DFT results

When monoclinic PrZrCl7 (P2_1) is calculated with r2SCAN+rVV10 (remark: 4f moments left out), the magnetic moment per atom is 0.0 μB per atom.